First-principles data

BaSrHfSnO6 [I-4]
functional: MACE-MPA-0 (machine-learned potential)
average volume per atom: 14.3 Å³/atom

HfCoNiSi2 [C2/m]
functional: r2SCAN
average volume per atom: 13.2 Å³/atom

TaNbC [P3m1]
functional: PBE
average volume per atom: 14.0 Å³/atom

ZrWN2O2 [Pc]
functional: PET-MAD-S 1.6 (machine-learned potential)
average volume per atom: 11.1 Å³/atom